First-principles data

Within DFT (r2SCAN), a neutral missing Al atom (V(Al)) (site 1 of 3) in Al8CoHf2 (No. 123) (33 atoms per supercell) is found to have a density of states within about 0.4 eV of the Fermi level of 0.325 states/eV per atom.
A neutral missing O atom (V(O)) (site 1 of 6) in ZrHf3O8 (No. 38) (24-atom host supercell, chemical potentials taken from the elemental phases) was studied in MACE-MPA-0+D3(BJ) (machine-learned potential), where its formation energy equals 6.12 eV.
Within hybrid DFT (HSE06), the (100) Pb2CsF5 surface (No. 139) (thickness t = 11.8 Å) (remark: doubtful: the cell's symmetry or starting geometry may have kept it from a lower structure) is found to have a distance between the film's outermost nuclei of 10.43 Å and a shortest distance between two atoms of 2.199 Å.
Co2V3Ta (No. 42) was studied in DFT (r2SCAN), where its density equals 9.498 g/cm³, its mean distance to the nearest neighbour equals 2.439 Å, its lattice constant a equals 4.780 Å, its lattice constant b equals 8.238 Å, its lattice constant c equals 8.020 Å and its mean distance from Ta to its 15 nearest neighbours equals 2.830 Å.
the (11-20) LiCl surface (No. 194) (thickness t = 10.6 Å) was studied in HSE12s (remark: doubtful: it includes the strain energy of another functional's geometry), where its surface energy equals 0.15 J/m2.
Sb substituting for Se in TlAuSe (C2/m) (1 in 12) was studied in DFT (r2SCAN), where its density of states within about 0.4 eV of the Fermi level equals 0.119 states/eV per atom.
Within DFT-PBEsol, the (001) RhMg2Sr surface (No. 63) (thickness t = 8.0 Å) is found to have a work function of 3.48 eV.
Within MACE-MPA-0 (machine-learned potential), neutral interstitial N (N(i)) in HfGe2Si3N8 (No. 166) (28-atom host supercell, chemical potentials taken from the elemental phases) is found to have a formation energy of 2.09 eV.
A neutral missing Ni atom (V(Ni)) (next to 6 Al and 6 Ni) in Al4CuNi2 (No. 160) (28-atom host supercell, chemical potentials taken from the elemental phases) was studied in DFT (r2SCAN), where its formation energy equals 1.64 eV.
Within DFT-PBEsol, W3TaSi8 (No. 12) is found to have a formation energy of -0.46 eV/atom.
Sr3Ag2In9 (C2/m) was studied in DFT-PBEsol, where its density of states within about 0.4 eV of the Fermi level equals 0.293 states/eV per atom.
Within BEEF-vdW, USbBi (P4/nmm) is found to have a density of states within about 0.4 eV of the Fermi level of 1.906 states/eV per atom and a largest spin moment on one atom of 2.241 μB.
the (100) Ni2Fe3 surface (No. 53) (thickness t = 8.0 Å) was studied in DFT (r2SCAN), where its magnetic moment equals 2.00 μB/atom.
Within optB88-vdW, the (11-20) ZnSe surface (No. 160) (thickness t = 8.0 Å) (remark: doubtful: it includes the strain energy of another functional's geometry) is found to have a surface energy of 0.53 J/m2. Experimentally, ZnSe (F-43m) has a surface energy of 0.6 J/m² ((110) face, fracture energy, fracture experiments).
NbTiHf5N7 (No. 160) was studied in r2SCAN-L, where its density of states within about 0.4 eV of the Fermi level equals 0.351 states/eV per atom.
GdCoBC (Cc) was studied in DFT (r2SCAN) (remark: doubtful), where its theoretical band gap equals 0.00 eV.